Task: estimate the DFT (PBEsol) result for the (10-10) surface of CoAg (R-3m) (3.9 Å film).
Answer: WF 4.7 eV